Simulation summary

crystal  space group  system  theory  work function [eV]
NiPtO<sub>3</sub>(11-20)  R3c  -  r2SCAN+U  6.23
W<sub>3</sub>Ge(111)  Pm-3n  -  r2SCAN  4.29
HoScPd(012)  Pnma  -  r2SCAN  3.28
Zr<sub>6</sub>N<sub>5</sub>(010)  C2/m  -  r2SCAN  2.62
TiMoN2  P63/mmc  (10-13) surface  r2SCAN  3.60
TiNiP(112)  Pnma  ISPIN = 1  r2SCAN  4.39
SiC<sub>2</sub>(100)  P4<sub>2</sub>/mmc  -  r2SCAN  5.30
Pt<sub>2</sub>TiO<sub>6</sub>(201)  C2/m  -  r2SCAN+U  6.59
CoAsTe(100)  P2<sub>1</sub>/c  ISPIN = 1  r2SCAN+rVV10  4.75
LiCuSi  Pnma  (210) surface  r2SCAN  3.01
IrSb(11-20)  P6<sub>3</sub>/mmc  -  r2SCAN  4.97
Mg<sub>5</sub>Tl<sub>2</sub>Ga(211)  I4/mcm  -  r2SCAN  3.70
ScPtAl(011)  Cmcm  -  r2SCAN+rVV10  3.96
Pb<sub>3</sub>Rh<sub>2</sub>Se<sub>3</sub>(11-20)  R-3  -  r2SCAN+rVV10  4.47
Y<sub>3</sub>GeS<sub>2</sub>(105)  Immm  -  r2SCAN  2.79
A15 Ti<sub>3</sub>Sb(210)  -  -  r2SCAN  3.85
LaNiP(10-12)  P6<sub>3</sub>/mmc  ISPIN = 1  r2SCAN  3.10
Ag<sub>2</sub>Hg(031)  Immm  -  r2SCAN  4.48
ThAu<sub>2</sub>Sn(210)  Fm-3m  -  r2SCAN  4.15
AgTe(111)  Fm-3m  -  r2SCAN+rVV10  5.17
tetragonal NiZn(201)  -  ISPIN = 1  r2SCAN  4.33
W<sub>2</sub>IrAl<sub>2</sub>(001)  I4/mmm  -  r2SCAN  4.34
HfTa<sub>2</sub>Sb(212)  P4<sub>2</sub>/mmc  -  r2SCAN  3.76
Hf2WTe2  I4/mmm  (001) surface  r2SCAN+rVV10  3.88